PET-OMat-S (machine-learned potential) predicts that HfIrSn intermetallic in F-43m has a lowest zone-centre optic mode frequency (negative when imaginary) of 121.1 cm⁻¹.